According to DD-r2SCAN, O-site N (N(O)) in α-aluminum(III) oxide (spin magnetic moments of 1 and 0 μB in charge states 0 and -1, respectively) has an acceptor ionization energy (0/-) of 4.12 eV and a (0/-) CTL below the CBM of 6.03 eV.